Calculations on the (10-10) surface of NaBaP (P-62m) (6.8 Å film) with DFT (PBE) (remark: doubtful: it includes the strain energy of another functional's geometry) yield a surface energy of 0.57 J/m2.